Simulation summary

At the ωB97M-V/C-PCM//B3LYP-D4 level, the aqueous cleavage of the Hf-O bond of Hf(OH)3-OZr(OH)3 (a cluster model of doped or mixed HfO2) by HF (3 extra explicit H2O, [etchant] = 1 M, incoming ligand coordinates to the metal first) (remark: this method missed its lab check; the metal has fewer neighbors than in many solids, so may react far more easily than its film; the metal may hold too few waters; ωB97M-V's barriers on metals are below measured ones; forms with a further bridge, which can be much lower, were left out) shows a Gibbs free energy barrier at 25 °C (largest rise from the reactants or any preceding minimum) of 107.6 kJ mol⁻¹ and a per-bond log10 TST rate (rate in s⁻¹) for 1 M etchant at T = 25 °C of -6.1.
According to LC-ωPBE-D3(BJ)/SMD//B3LYP-D4, the aqueous oxidation of the Si-Si bond of Si(SiH3)2(OH)-SiH3 (a cluster model of silicon) by H2O2 with NH3 (3 further explicit waters, etchant at 1 mol/L, its parts already together, multistep oxidation) (remark: this method missed its lab check) has a Gibbs free energy barrier at 25 °C (largest rise from the reactants or any preceding minimum) of 71.3 kJ mol⁻¹ and a log10(k_Eyring/s⁻¹) per bond at 25 °C with 1 mol/L pre-associated etchant of 0.3.
At the r2SCAN-D4/SMD//B3LYP-D4 level, the aqueous cleavage of the B-O bond of BF2-OSi(OH)3 (a cluster model of borosilicate glass) by H3PO4 (3 further explicit waters, etchant at 1 mol/L, associative path) (remark: this method missed its lab check; rough, as its top isn't a saddle) shows a Gibbs free energy barrier at 25 °C (largest rise from the reactants or any preceding minimum) of 71.2 kJ mol⁻¹ and a per-bond log10 TST rate (rate in s⁻¹) for 1 M etchant at T = 25 °C of 0.3.
According to r2SCAN-D4/SMD//B3LYP-D4, the aqueous oxidation of the Ge-H bond of Ge(OH)3-H by H2O2 (3 further explicit waters, etchant at 1 mol/L, an alternative to the lowest path found, multistep oxidation) (remark: this method missed its lab check; ωB97M-V's barriers for Ge and SiGe are far above those from measured etch rates) has a Gibbs free energy barrier at 25 °C (largest rise from the reactants or any preceding minimum) of 93.7 kJ mol⁻¹.
According to ωB97M-V/SMD//B3LYP-D4, the wet-etch step in which aqueous F⁻ with NH4⁺ cleaves the Si-Si bond of Si(SiH3)F2-SiH3 (cluster model of Si) (microsolvated by 3 additional H2O, c(preassociated etchant) = 1 mol/L, associative path) (remark: this method missed its lab check) has a Gibbs free energy barrier at 25 °C (largest rise from the reactants or any preceding minimum) of 61.5 kJ mol⁻¹ and a log10(k_Eyring/s⁻¹) per bond at 25 °C with 1 mol/L pre-associated etchant of 2.0.
According to ωB97M-V/C-PCM//B3LYP-D4, the aqueous cleavage of the Si-N bond of Si(NH2)2F-NH2 (a cluster model of silicon nitride) by F⁻ (3 further explicit waters, etchant at 1 mol/L, an alternative to the lowest path found, associative path) (remark: this method missed its lab check; ωB97M-V's Si-N barriers are far below those from measured etch rates) has a Gibbs free energy barrier at 25 °C (largest rise from the reactants or any preceding minimum) of 84.4 kJ mol⁻¹.
At the ωB97M-V/SMD//B3LYP-D4 level, Si–O bond cleavage in Si(OSiH3)F2-OSiH3 (a cluster model of SiO2) by HF in aqueous solution (4 additional explicit H₂O, etchant at 1 mol L⁻¹, associative reaction path) (remark: this method missed its lab check) shows a Gibbs free energy barrier at 25 °C (largest rise from the reactants or any preceding minimum) of 42.3 kJ mol⁻¹, a per-bond log10 TST rate (rate in s⁻¹) for 1 M etchant at T = 25 °C of 5.4 and a log_10 of the second-order transition-state theory rate constant per bond in M⁻¹ s⁻¹ (25 °C, dilute limit) of 5.4.
At the PBE0-D3(BJ)/SMD//B3LYP-D4 level, the aqueous cleavage of the Si-O bond of Si(OH)3-OAl(OH)3⁻ (a cluster model of a silicate of Al) by HF2⁻ (3 additional explicit H₂O, etchant at 1 mol L⁻¹, associative reaction path) (remark: this method missed its lab check; continuum solvation is poor at so high a charge; the metal has fewer neighbors than in many solids, so may react far more easily than its film; the metal may hold too few waters; forms with a further bridge, which can be much lower, were left out) shows a Gibbs free energy barrier at 25 °C (largest rise from the reactants or any preceding minimum) of 61.2 kJ mol⁻¹ and a per-bond log10 TST rate (rate in s⁻¹) for 1 M etchant at T = 25 °C of 2.1.
At the ωB97M-V/C-PCM//B3LYP-D4 level, the aqueous cleavage of the Ge-Ge bond of Ge(GeH3)(OH)2-GeH3 (a cluster model of germanium) by water (3 further explicit waters, in pure water, an alternative to the lowest path found, direct path with no adduct) (remark: this method missed its lab check; ωB97M-V's barriers for Ge and SiGe are far above those from measured etch rates) shows a Gibbs free energy barrier at 25 °C (largest rise from the reactants or any preceding minimum) of 140.0 kJ mol⁻¹.
At the ωB97M-V/C-PCM//B3LYP-D4 level, Hf-O bond breaking by H2O2(aq), without O-O scission, in HfO2 modeled as a Hf(OH)2F-OHf(OH)3 cluster (3 extra explicit H2O, [etchant] = 1 M, incoming ligand coordinates to the metal first) (remark: this method missed its lab check; the metal has fewer neighbors than in many solids, so may react far more easily than its film; the metal may hold too few waters; ωB97M-V's barriers on metals are below measured ones; forms with a further bridge, which can be much lower, were left out) shows a Gibbs free energy barrier at 25 °C (largest rise from the reactants or any preceding minimum) of 71.2 kJ mol⁻¹ and a per-bond log10 TST rate (rate in s⁻¹) for 1 M etchant at T = 25 °C of 0.3.
At the ωB97M-V/SMD//B3LYP-D4 level, the aqueous cleavage of the Si-O bond of C8H24O4Si4 (SMILES C[Si]1(C)O[Si](C)(C)O[Si:1](C)(C)[O:2][Si](C)(C)O1, between its mapped atoms) by OH⁻ (3 additional explicit H₂O, etchant at 1 mol L⁻¹, associative reaction path) (remark: this method missed its lab check) shows a Gibbs free energy barrier at 25 °C (largest rise from the reactants or any preceding minimum) of 83.0 kJ mol⁻¹, a per-bond log10 TST rate (rate in s⁻¹) for 1 M etchant at T = 25 °C of -1.8 and a log_10 of the second-order transition-state theory rate constant per bond in M⁻¹ s⁻¹ (25 °C, dilute limit) of -1.8.
At the ωB97M-V/SMD//B3LYP-D4 level, F⁻-mediated splitting of GeHF2-SiH3 (SiGe model cluster) at its Ge–Si bond under aqueous conditions (3 additional explicit H₂O, etchant at 1 mol L⁻¹, associative reaction path) (remark: this method missed its lab check; B3LYP-D4 and ωB97M-V disagree, so the saddle may be misplaced; ωB97M-V's barriers for Ge and SiGe are far above those from measured etch rates) shows a Gibbs free energy barrier at 25 °C (largest rise from the reactants or any preceding minimum) of 145.8 kJ mol⁻¹, a per-bond log10 TST rate (rate in s⁻¹) for 1 M etchant at T = 25 °C of -12.7 and a log_10 of the second-order transition-state theory rate constant per bond in M⁻¹ s⁻¹ (25 °C, dilute limit) of -12.7.
According to LC-ωPBE-D3(BJ)/SMD//B3LYP-D4, the silicon nitride wet-etch step in which water, aided by H2SO4, cleaves the Si-N bond of the model cluster Si(OH)3-NH2 in aqueous solution (microsolvated by 3 additional H2O, c(preassociated etchant) = 1 mol/L, associative path) (remark: this method missed its lab check; ωB97M-V's Si-N barriers are far below those from measured etch rates) has a ΔG‡ at 25 °C (maximum rise in G from the reactants or any prior on- or off-path minimum) of 34.0 kJ mol⁻¹ and a log10(k_Eyring/s⁻¹) per bond at 25 °C with 1 mol/L pre-associated etchant of 6.8.
According to r2SCAN-D4/SMD//B3LYP-D4, the Si-O bond-breaking step in the wet etch of Si(OSiH3)2(CH3)-OSiH3 (low-k organosilicate glass cluster model) by aqueous F⁻ with NH4⁺ (microsolvated by 3 additional H2O, c(preassociated etchant) = 1 mol/L, associative path) (remark: this method missed its lab check) has a Gibbs free energy barrier at 25 °C (largest rise from the reactants or any preceding minimum) of 72.9 kJ mol⁻¹ and a log10(k_Eyring/s⁻¹) per bond at 25 °C with 1 mol/L pre-associated etchant of 0.0.
According to LC-ωPBE-D3(BJ)/SMD//B3LYP-D4, the aqueous cleavage of the Si-N bond of Si(OH)3-NH2 (a cluster model of silicon nitride) by water (helped by NH4⁺) (3 extra explicit H2O, [etchant] = 1 M, associative alternative to the lowest pathway found) (remark: this method missed its lab check; a structure keeps a stray imaginary mode; ωB97M-V's Si-N barriers are far below those from measured etch rates) has a Gibbs free energy barrier at 25 °C (largest rise from the reactants or any preceding minimum) of 47.1 kJ mol⁻¹.
According to LC-ωPBE-D3(BJ)/SMD//B3LYP-D4, the aqueous cleavage of the B-O bond of B(OH)2-OPO(OH)2 (a cluster model of borophosphosilicate glass) by acid hydrolysis with H3O⁺ (3 additional explicit H₂O, etchant at 1 mol L⁻¹, associative reaction path) (remark: this method missed its lab check; probably too high, as the hydronium must stay beside the bond) has a Gibbs free energy barrier at 25 °C (largest rise from the reactants or any preceding minimum) of 45.8 kJ mol⁻¹ and a per-bond log10 TST rate (rate in s⁻¹) for 1 M etchant at T = 25 °C of 4.8.
According to r2SCAN-D4/SMD//B3LYP-D4, H3PO4-mediated Si–N bond hydrolysis in Si(OH)3–N(CH3)2 (SiCN cluster model) in water (3 additional explicit H₂O, etchant at 1 mol L⁻¹, associative reaction path) (remark: this method missed its lab check; ωB97M-V's Si-N barriers are far below those from measured etch rates) has a ΔG‡ at 25 °C (maximum rise in G from the reactants or any prior on- or off-path minimum) of 26.9 kJ mol⁻¹ and a per-bond log10 TST rate (rate in s⁻¹) for 1 M etchant at T = 25 °C of 8.1.
At the r2SCAN-D4/SMD//B3LYP-D4 level, the hydrolytic scission of the Si–Si bond of the silicon model cluster Si(SiH3)2(OH)-SiH3 in water with assistance from ethylenediamine (EDA) (3 additional explicit H₂O, etchant at 1 mol L⁻¹, associative reaction path) (remark: this method missed its lab check) shows a Gibbs free energy barrier at 25 °C (largest rise from the reactants or any preceding minimum) of 42.6 kJ mol⁻¹ and a per-bond log10 TST rate (rate in s⁻¹) for 1 M etchant at T = 25 °C of 5.3.
At the DLPNO-CCSD(T)/CBS//B3LYP-D4 plus ωB97M-V/SMD solvation level, Si-Si bond cleavage in Si(OH)F2-SiH3 (a cluster model of silicon) by HF in aqueous solution (3 additional explicit H₂O, etchant at 1 mol L⁻¹, associative reaction path) (remark: this method missed its lab check) shows a Gibbs free energy barrier at 25 °C (largest rise from the reactants or any preceding minimum) of 106.3 kJ mol⁻¹ and a per-bond log10 TST rate (rate in s⁻¹) for 1 M etchant at T = 25 °C of -5.8.
At the r2SCAN-D4/SMD//B3LYP-D4 level, the aqueous cleavage of the B-O bond of B(OH)2-OH by H2O2 (keeping its O-O bond) (3 further explicit waters, etchant at 1 mol/L, associative path) (remark: this method missed its lab check) shows a Gibbs free energy barrier at 25 °C (largest rise from the reactants or any preceding minimum) of 47.6 kJ mol⁻¹ and a per-bond log10 TST rate (rate in s⁻¹) for 1 M etchant at T = 25 °C of 4.5.
At the ωB97M-V/SMD//B3LYP-D4 level, Si-O bond breaking by HF2⁻(aq) in SiO2 modeled as a SiF3-OSi(OH)2F cluster (3 additional explicit H₂O, etchant at 1 mol L⁻¹, associative reaction path) (remark: this method missed its lab check) shows a Gibbs free energy barrier at 25 °C (largest rise from the reactants or any preceding minimum) of 20.5 kJ mol⁻¹ and a per-bond log10 TST rate (rate in s⁻¹) for 1 M etchant at T = 25 °C of 9.2.
At the ωB97M-V/C-PCM//B3LYP-D4 level, the aqueous cleavage of the Mo-O bond of MoO2(OH)-OMoO2OH (a cluster model of MoO3) by NH3 (3 further explicit waters, etchant at 1 mol/L, a path on which the metal first binds the new group) (remark: this method missed its lab check; the metal has fewer neighbors than in many solids, so may react far more easily than its film; the metal may hold too few waters; ωB97M-V's barriers on metals are below measured ones; forms with a further bridge, which can be much lower, were left out) shows a Gibbs free energy barrier at 25 °C (largest rise from the reactants or any preceding minimum) of 63.1 kJ mol⁻¹ and a per-bond log10 TST rate (rate in s⁻¹) for 1 M etchant at T = 25 °C of 1.7.
According to DLPNO-CCSD(T)/CBS//B3LYP-D4 plus ωB97M-V/SMD solvation, silicon–chlorine bond hydrolysis in Si(OH)3-Cl by liquid water (pure water, 3 explicit water molecules added, direct adduct-free alternative to the lowest pathway identified) (remark: this method missed its lab check) has a Gibbs free energy barrier at 25 °C (largest rise from the reactants or any preceding minimum) of 45.9 kJ mol⁻¹.
At the DLPNO-CCSD(T)/CBS//B3LYP-D4 plus ωB97M-V/SMD solvation level, Si–O bond scission in Si(CH3)2(OH)–OH (low-k SiCOH cluster model) by HF together with H3O⁺ in water (direct mechanism with no adduct intermediate, 3 additional explicit waters, preformed etchant complex at 1 mol/L) (remark: this method missed its lab check) shows a Gibbs free energy barrier at 25 °C (largest rise from the reactants or any preceding minimum) of 64.8 kJ mol⁻¹ and a log10(k_Eyring/s⁻¹) per bond at 25 °C with 1 mol/L pre-associated etchant of 1.4.